Calculated properties

1. otherwise H-terminated Ge(001)-(2×1) with one As atom as the dimer partner of the first atom, reaction Cl* + H* → HCl(g) (recombinative desorption) at neighbouring atoms of two dimers in one row (Ge-Cl and Ge-H), As left uncapped by H, simulation cell 2.56 nm² in area: r2SCAN+rVV10 (remark: not checked against measurements) reaction energy to the separated products 2.30 eV
2. bare Cu(111) surface, reaction [C2H5S]* + HfCp(NMe2)3 → NMe2* + [C2H5S]Hf(C5H5)(NMe2)2 (HfCp(NMe2)3 = (cyclopentadienyl)tris(dimethylamido)hafnium) at a full inhibitor layer of ethanethiol (bound by EtSH → C2H5S* + ½ H2; 6.1 per nm²), less one molecule per cell,, supercell area of 1.48 nm²: r2SCAN+rVV10 (remark: not checked against measurements; the separated products may be too high) ΔE_rxn (separated reactants → separated products) 1.23 eV